Simulation summary

NH2/NH-terminated β-Si3N4(0001) with 6.0 NH2 nm⁻² and 6.0 NH nm⁻², Ge atom (bonded to 4 Cl, and to N of the surface) of intact adsorbed GeCl4, coverage 0.67 per nm² by r2SCAN on r2SCAN+rVV10 geometries (remark: a bond of the surface opens) -> Bader charge of Ge (ground state) 1.98 e, Bader charge of Ge (with the core hole, counting its charge) 1.99 e, adsorbate's gain of Bader electrons with the core hole (which overstates the charge transfer) 0.27
tetragonal perovskite barium titanium oxide, Mg at an interstitial site (Mg_i) by DD-RSH-CAM (remark: the perfect host is probably unstable at 0 K; a lower state may be missing; this method missed its lab check on levels) -> emission width at 300 K (hole capture at charge +1) 0.73 eV
amorphous multicomponent oxide with In, Ga and Zn cations in a mole ratio of 4:1:1, O atom (bonded to 4 In; 2.77 Å from the defect) at an O vacancy holding one H (charge +1; as H on metal; the missing O was bonded to 4 In; nearest metals In at 2.0 Å, In at 2.1 Å, In at 2.2 Å, In at 2.8 Å and In at 3.7 Å) by LAK on r2SCAN geometries (remark: such values missed their lab check; a learned potential made the glass; the sign means little, as η is near 1) -> quadrupole coupling C_Q of ¹⁷O -2.71 MHz
HBr attack on an In(OH)2(H2O)-OIn(OH)2(H2O) cluster representing In2O3 with In–O bond rupture in aqueous medium, 3 further explicit waters, etchant at 1 mol/L, its parts already together, a path on which the metal first binds the new group by LC-ωPBE-D3(BJ)/SMD//B3LYP-D4 (remark: this method missed its lab check; includes the metal's uptake of water; the metal may hold too few waters; forms with a further bridge, which can be much lower, were left out) -> Gibbs energy of the reactant complex relative to the separated reactants (25 °C) -81.1 kJ/mol, Gibbs energy of the first transition state relative to the separated reactants (In-Br forms, 25 °C) -74.0 kJ/mol, Gibbs energy of the second transition state relative to the separated reactants (In-O breaks, 25 °C) -82.1 kJ/mol, Gibbs energy of the product complex relative to the separated reactants (25 °C) -90.1 kJ/mol
SnO2 (P42/mnm) with Mo on 6.25% of the Sn sites (1.7×10²¹ cm⁻³), periodic array of neutral dopants, at the undoped r2SCAN lattice, no spin-orbit coupling by HSE06 on r2SCAN geometries (remark: not checked against measurements) -> magnetic moment per dopant 2 μB, magnetic moment on Mo 1.71 μB, magnetic moment on Mo's neighbors 0.01 μB
cubic Y2O3 (space group Ia-3), interstitial As by HSE06 -> distance from the As atom to its nearest neighbour, O (charge +5) 1.86 Å, distance from the As atom to its nearest neighbour, O (charge +3) 1.78 Å, distance from the As atom to its nearest neighbour, O (charge +1) 2.08 Å, distance from the As atom to its nearest neighbour, O (charge -1) 1.95 Å, distance from the As atom to its nearest neighbour, Y (charge -3) 2.52 Å
surface reaction SiH2Cl2(ad) → SiH2Cl(ad) + Cl(ad) on the Si termination of C54-TiSi2(111) in the presence of 17.6 preadsorbed Ti atoms per nm², 1.36 nm² cell by optB88-vdW//rev-vdW-DF2 (remark: the same calculation in rev-vdW-DF2 missed its lab check on clean surfaces' barriers; the program warned about an electronic state; an adsorbed state may be short-lived; no saddle, as the path falls straight to the products; a reactant or product has no intact minimum; further bonds break past the saddle) -> energy of the proposed path's top above the separately adsorbed products 4.04 eV
titanium trialuminide (space group I4/mmm, tetragonal), Ti self-interstitial (Ti_i), D022 structure by PBEsol + dilute-defect thermodynamics (remark: not checked against measurements; a host atom left its site as it relaxed; may not be converged with the cell's size) -> effective formation energy at low temperature (stoichiometric crystal) 4.15 eV